DFT results

Calculations on a substitutional Cu impurity at the Zn site (Cu_Zn) in Ta2ZnN4 [I41/amd, #141] (on 1 of 4 sublattice sites) with MACE-MPA-0 (machine-learned potential) yield a ΔE_sub of 1.9 eV.